First-principles data

Task: estimate the RPA@r2SCAN result for LiTiRhSn [F-43m] (remark: doubtful: it includes the strain energy of another functional's geometry).
Answer: ΔE_f -0.72 eV atom⁻¹

Task: estimate the DFT (r2SCAN) result for AlMoV₂ [P4₂/mmc].
Answer: ΔE_f -0.20 eV atom⁻¹

Q: What does DFT (r2SCAN) give for CdTe₃Zn₂ [Cmc2₁]?
A: The ΔE_f is -0.56 eV atom⁻¹.

Q: What does DFT (r2SCAN) give for CsDyO₂ [R-3m]?
A: The ΔE_f is -2.81 eV atom⁻¹.